[HSE06] Al4GaInN2P4 [Cm, #8]: theoretical minimum direct energy gap = 1.597 eV
[HSE06] delafossite LaCuO2 [R-3m], -0.8% biaxial strain in the (10-10) plane: theoretical minimum direct energy gap = 3.933 eV, energy relative to the unstrained structure = 1.472 meV/atom, average in-plane stress (tensile positive) = -1.635 GPa
[SevenNet-l3i5 (machine-learned potential)] Co8Ru4W2AlNb [I4mm, #107]: volume = 12.7 Å³/atom
[rMS-RPBEl] IrCoNi2Al4 [Pmm2]: density of states within about 0.4 eV of the Fermi energy = 0.458 states/eV per atom
[PET-OMAD-S (machine-learned potential)] LiSc2BiO6 [R3], -1.5% biaxial strain in the (0001) plane: volume = 11.7 Å³/atom
[r²SCAN] In2CdSiO6 [R3, #146], under uniaxial strain of +3% in the [0001] direction: theoretical minimum direct energy gap = 1.862 eV
[WC] Ag2Nb [Immm, #71]: volume = 16.9 Å³/atom
[SCAN] Ru4VGe3 [I4/mmm, #139] (remark: doubtful): near-E_F spin polarization = 59.27 %